Task: estimate the PBEsol ΔSCF on r2SCAN+rVV10 geometries result for a Cl atom (bonded to 3 Pt of the surface) of the adsorbed product of the step TaCl5 → TaCl4* + Cl* on bare Pt(111) slab (coverage 0.94 × 10¹⁴ cm⁻²) (remark: not checked against measurements; the program warned about the relaxation's electronic state; the product may have lower forms).
Answer: ΔE_B(Cl 2p3/2) + Φ(adsorbate-free surface), relative to the average over 5 Cl bonded to Ta in gaseous TaCl5 -1.59 eV

Task: estimate the r2SCAN+rVV10 result for the etch step Br2(g) → 2 Br (each on 1 Si), with the surface's Si-Si and Si-Si and Si-Si parted, and Si-Si formed (Br2 breaking its Br-Br bond) on clean Si(111) (2×2) surface with adatoms and rest atoms (surface area of 1.54 nm² per cell) (remark: not checked against measurements).
Answer: product energy with respect to the separated reactants -3.37 eV

Q: What does r2SCAN+rVV10 give for a surface O atom (bonded to 2 Si, and to Al of the adsorbate; 0.2 Å above the adsorbate-free surface's top heavy atom) beside intact adsorbed AlCl3 on clean (0001) surface of α-quartz SiO2, reconstructed into siloxane bridges (coverage 0.70 × 10¹⁴ cm⁻²)?
A: The length of the shortest oxygen–silicon bond is 1.67 angstrom, the longest O–Si bond length is 1.68 angstrom and the O–Al(ads) bond length is 2.06 angstrom.

Q: What does ωB97X-D3(BJ) give for gaseous MnCp(CO)(NH3)⁻ (quartet, in loosely held pieces, anion of: ammine(carbonyl)(cyclopentadienyl)manganese)?
A: The Hirshfeld atomic charge of Mn is 0.04 e and the spin population (Hirshfeld) of the manganese atom is 3.50.

Q: What does DD-PBE0 on HSE06 geometries give for a pair made of F replacing N and In replacing Ga (F_N–In_Ga) in gallium nitride (charge +1, spin 1/2, about Cs symmetry, nucleus: In with 3 N at 2.12 Å, part of the defect and with the most spin) (remark: this charge is never the stable one; the isotropic part lacks core polarization)?
A: The ¹¹⁵In isotropic hyperfine constant is 3306 MHz and the axial hyperfine parameter b for indium-115 (with A∥ = a + 2b) is 117 MHz.

Task: estimate the DFT-r2SCAN result for polar Pca2₁ Hf0.25Zr0.75O2 containing La on 6.25% of cation sites together with compensating O-site vacancies on 1.56% of O sites (cell and ions relaxed to zero stress, single Zr23Hf7La2O63 SQS cell, single-domain state, 1 along the long axis, 3 along P measured from the fluorite phase) (remark: not checked against measurements).
Answer: elastic constant C11 326 GPa, elastic constant C22 354 GPa, elastic constant C33 359 GPa, elastic constant C23 120 GPa, elastic constant C13 100 GPa and elastic constant C12 126 GPa

Task: estimate the HSE06 on r2SCAN geometries result for a Zn atom (bonded to 4 O; 3.04 Å from the defect) at an O vacancy with one H 2.2 Å away (charge -1; as H on metal; the missing O was bonded to 2 Ga and 2 Zn; the metals nearest to the vacant site are Ga at 1.4 Å, Ga at 1.6 Å, Zn at 2.1 Å, Zn at 2.6 Å and Zn at 2.7 Å) in amorphous Ga-Zn oxide (Ga:Zn = 1:1) (remark: such values missed their lab check; a learned potential made the glass; metals trap two of the electrons).
Answer: ⁶⁷Zn NMR quadrupolar coupling parameter C_Q 15.4 MHz

Task: estimate the DFT-HSE06 result for Cl replacing O (Cl_O) in monoclinic zirconia (at the 4e position with 3 Zr and 1 O nearest neighbours, average bond length 2.21 Å, with elemental reservoirs) (remark: a lower state may be missing; not checked against measurements).
Answer: formation energy (charge -1, Fermi level at VBM) 10.88 eV

Q: What does DFT-HSE06 give for Zn replacing Al (Zn_Al) in Al3InAs4 (P-43m, no. 215) (ordered alloy) (remark: not checked against measurements)?
A: The maximum stable charge state is 0.00 e and the q_min (lowest stable charge state) is -1 e.

Task: estimate the DD-PBE0 on r2SCAN geometries result for a single interstitial Zn atom in a-SnO2 (E_F = E_g/2 above the VBM) (remark: not checked against measurements; a learned potential made the glass).
Answer: equilibrium charge state 2 e

Q: What does r2SCAN+rVV10 give for cubic rocksalt (B1) Al0.67Sc0.33N with magnesium and silicon substituting 2.08% and 2.08% of the cations, respectively (fully relaxed, single Al30Sc16SiMgN48 SQS) (remark: not checked against measurements)?
A: The a-axis lattice parameter is 4.214 angstrom.

Q: What does PBEsol on HSE06 geometries give for a pair made of Si replacing Al and Si replacing Al (Si_Al–Si_Al) in α-alumina (charge -1, spin 1/2, about C3 symmetry, nucleus: Al with 6 O at 1.89 to 1.97 Å, 2.85 Å from the atom with the most spin) (remark: this charge is never the stable one)?
A: The ²⁷Al quadrupolar coupling constant is 0.93 MHz and the net unpaired spin inside the atomic Voronoi polyhedron is 0.048 electrons.

Q: What does rev-vdW-DF2 give for Ti(N(CH3)2)2Cl2 adsorbed on Si-terminated C49-TiSi2(021) (axes a < c < b) (remark: some starts fell apart, so it may be short-lived)?
A: The change in zero-point vibrational energy (ZPVE) upon adsorption is 0.08 eV, the q_Bader(ads) is -0.96 e, the work function change upon adsorption at one adsorbate per 1.36 nm² is -0.57 eV and the highest-frequency harmonic mode of the adsorbate is 3018 1/cm.

Task: estimate the HSE06 on r2SCAN geometries result for a Zn atom (with a share of the trapped electrons; neighbours O at 1.97, 2.03 and 2.08 Å; nearest metal Zn at 2.42 Å; 1.64 Å from the defect) at an O vacancy with one H 2.4 Å away (charge -1; as H on metal; the missing O was bonded to 1 In, 1 Ga and 2 Zn; the metals nearest to the vacant site are Zn at 1.5 Å, Zn at 1.6 Å, In at 2.0 Å, Ga at 3.0 Å and Ga at 3.6 Å) in amorphous mixed oxide of indium, gallium and zinc in the atomic proportions 1:1:2 (remark: such values missed their lab check; a learned potential made the glass; it may ionize in a larger cell; metals trap two of the electrons, and in HSE06 such forms are almost never as stable as charge +1; includes a lasting rearrangement of the glass).
Answer: ⁶⁷Zn NMR quadrupolar coupling parameter C_Q -12.3 MHz and η_Q 0.76

Q: What does HSE06-D3(BJ)//r2SCAN+rVV10 give for the reaction N-SiH(NMe2)2* + N → N-SiH(NMe2)(NMeCH2)* + NH (hydrogen abstraction by a radical; following N-H* + SiH(NMe2)3 → N-SiH(NMe2)2* + HNMe2; the grafted Si is bonded to one NH of the surface) on β-Si3N4(0001) with 6.0 NH2 and 6.0 NH per nm² (1.50 nm² cell) (remark: not checked against measurements; its electronic state is in doubt)?
A: The back-reaction barrier from the surface-bound products is 0.37 eV.

Q: What does DFT-r2SCAN give for a Ga atom (bonded to 4 O; 4.00 Å from the defect) at an O vacancy (charge 0; the missing O was bonded to 2 Ga and 2 Zn; nearest metals Zn at 2.1 Å, Ga at 2.2 Å, Ga at 2.2 Å, Zn at 2.3 Å and Ga at 3.5 Å) in amorphous Ga-Zn oxide (Ga:Zn = 2:1) (remark: such values missed their lab check; a learned potential made the glass; the sign means little, as η is near 1)?
A: The ⁷¹Ga QCC (C_Q) is 18.1 MHz and the η_Q is 0.97.

Task: estimate the TASK result for H interstitial near the 4H-SiC(11-20)/nitrided SiO2 interface (3.7 Å deep in the 4H-SiC at interface 1, +1 charge state bonded to 1 C + 1 Si, -1 charge state bonded to 3 Si) (remark: one site in one model; the same calculation in HSE06 missed its lab check).
Answer: +1/-1 trap level above the valence band edge of 4H-SiC 1.56 eV

Q: What does rev-vdW-DF2 give for the bilayer with ZrS2 below and PtSSe above, AbC AcB stacking, PtSSe layered Se-Pt-S from the bottom (stacking listed bottom to top, anions in uppercase, layers strained to a common in-plane lattice constant) (remark: not checked against measurements)?
A: The computed bandgap energy is 0.38 eV.

Task: estimate the RPBE on rescaled r2SCAN geometries result for a suspended 2.04 nm diameter [010]-oriented nanowire of nickel monosilicide (Pnma, no. 62) (92 atoms per unit cell, composition Ni46Si46).
Answer: density of states at the Fermi level 0.459 states/(eV atom)

Q: What does DFT-r2SCAN give for an O atom (neighbours Zn at 1.87 Å (which has 3 O), Zn at 2.01 Å (4 O), Zn at 2.03 Å (3 O), Zn at 2.03 Å (5 O); 2.61 Å from the defect) at an O vacancy holding one H (charge +1; as H on metal; the missing O was bonded to 4 Zn; nearest metals Zn at 1.7 Å, Zn at 1.9 Å, Zn at 2.1 Å, Zn at 2.4 Å and Zn at 3.4 Å) in amorphous Ga-Zn oxide (Ga:Zn = 1:2) (remark: such values missed their lab check; a learned potential made the glass)?
A: The ¹⁷O quadrupole coupling constant (C_Q) is -3.29 MHz and the η_Q is 0.69.

Q: What does PBE0-D3(BJ)//ωB97X-D3(BJ) give for the gas-phase protolysis HfF4 + CH3C(O)OH → Hf(CH3C(O)O)F3 + HF (remark: the same calculation in ωB97M-V missed its lab check on transition metals' reaction enthalpies)?
A: The 298 K reaction enthalpy is 0.2 kJ/mol.

Q: What does optB88-vdW//rev-vdW-DF2 give for *CH3OH → *CH3O + *H over Rh(100) (remark: not checked against measurements)?
A: The reaction energy for separately adsorbed reactants and products is -0.35 eV.

Task: estimate the transition-state theory on r2SCAN+rVV10 result for a single In adatom at an A step (with a square microfacet) of Ag(111) (remark: this method missed its lab check on barriers).
Answer: single-path rate of adatom descent at the step via the hopping mechanism at 25 °C 1.2e+07 s⁻¹, single-path rate of adatom descent at the step via the hopping mechanism at 100 °C 1.2e+08 s⁻¹, single-path rate of adatom descent at the step via the hopping mechanism at 250 °C 1.5e+09 s⁻¹ and single-path rate of adatom descent at the step via the hopping mechanism at 400 °C 6.3e+09 s⁻¹

Q: What does HSE06 ΔSCF on r2SCAN+rVV10 geometries give for a Cl atom (bonded to In) of intact adsorbed InCl3 on hydroxylated (-111) surface of monoclinic HfO2 with 2.3 terminal and 2.3 bridging OH groups per nm² (coverage 0.76 × 10¹⁴ cm⁻²) (remark: not checked against measurements)?
A: The E_B(Cl 2p3/2) − E_B(Cl 2p3/2, Cl bonded to In in InCl3 gas) is -2.49 eV.

Task: estimate the RPBE result for Zn diffusion along the Σ13 (31-40)[0001] symmetric tilt grain boundary in hcp Ru (remark: the same calculation in r2SCAN missed its lab check).
Answer: vacancy-mediated migration barrier of substitutional Zn on Ru sites along [0001], as an Zn–vacancy pair 1.69 eV, vacancy-mediated migration barrier of substitutional Zn on Ru sites along [5-720], as an Zn–vacancy pair 1.62 eV, E_m of the Zn interstitial/interstitialcy along [0001] 1.13 eV and E_m of the Zn interstitial/interstitialcy along [5-720] 1.79 eV

Q: What does G0W0@ωB97X-D3(BJ)//ωB97X-D3(BJ) give for gaseous IrBr(CO)2 (name: bromodicarbonyliridium) (remark: not checked against measurements)?
A: The binding energy of occupied level 1, counted from the highest, with levels of like energy grouped is 9.4 eV, the binding energy of occupied level 2, counted from the highest, with levels of like energy grouped is 9.8 eV, the binding energy of occupied level 3, counted from the highest, with levels of like energy grouped is 10.4 eV, the binding energy of occupied level 4, counted from the highest, with levels of like energy grouped is 10.8 eV, the binding energy of occupied level 5, counted from the highest, with levels of like energy grouped is 11.1 eV and the binding energy of occupied level 6, counted from the highest, with levels of like energy grouped is 11.7 eV.

Task: estimate the r2SCAN+rVV10 result for the ligand transfer F* + SiF2Cl2 → Cl* + SiF3Cl, which hands Cl to a top La atom (originally bonded to 9 F) on LaF3(0001) slab (surface area of 1.33 nm² per cell) (remark: not checked against measurements; other bonds change too).
Answer: reaction energy from the most stable bound state found to the separated products 0.86 eV

Task: estimate the binary-encounter-Bethe (BEB) theory on G0W0 levels//ωB97X-D3(BJ) result for gaseous NEtMe (name: ethylmethylaminyl radical) (remark: not checked against measurements).
Answer: electron energy at the ionization cross section maximum 76 eV

Q: What does DFT-r2SCAN give for an In atom (bonded to 6 O; 3.50 Å from the defect) at an O vacancy (charge 0; the missing O was bonded to 4 In; nearest metals In at 1.9 Å, In at 2.3 Å, In at 2.5 Å, In at 2.7 Å and Zn at 3.1 Å) in amorphous indium-zinc oxide (5:1 In:Zn) (remark: not checked against measurements; a learned potential made the glass; it may ionize in a larger cell; with the core hole its sign may differ)?
A: The initial-state In 1s core-level binding energy shift relative to the In average in the defect-free film is 0.63 eV and the In 1s BE shift (initial state only, same atom, defective minus pristine) is 0.06 eV.

Task: estimate the DFT-r2SCAN result for an O vacancy with added F near the interface of SiO2 on Si0.75Ge0.25(110) strained to Si (0.3 Å into the amorphous SiO2 from interface 1) (remark: one site in one model; includes a wider rearrangement of the stack; not checked against measurements).
Answer: detachment energy of fluorine as a free atom, with the charge state staying at -1 5.89 eV

Task: estimate the DFT-r2SCAN result for polar orthorhombic (Pca21) Hf0.75Zr0.25O2 with Mg on 3.12% of the cation sites and compensating vacancies on 1.56% of the O sites (stress-free, one quasi-random Hf23Zr8MgO63 cell, uniform polarization reversal with the polar and spacer layers swapping roles) (remark: the same calculation in r2SCAN+rVV10 missed its lab check; another path to the same state is lower; real films switch at far lower fields).
Answer: intrinsic coercive field from max. dE/dP along the path, forward switching 14.6 MV/cm and homogeneous-switching coercive field from the path's steepest slope, backward 11.8 MV/cm

Task: estimate the DFT-r2SCAN result for an In atom (bonded to 5 O; to 6 O without the defect; 2.04 Å from the defect) at an O vacancy (charge +2; the missing O was bonded to 3 In; nearest metals In at 2.0 Å, In at 2.0 Å, In at 2.2 Å, In at 3.4 Å and In at 3.4 Å) in amorphous indium-zinc oxide (2:1 In:Zn) (remark: such values missed their lab check, which had only other elements; a learned potential made the glass).
Answer: ¹¹⁵In NMR quadrupolar coupling parameter C_Q -118 MHz and η_Q 0.64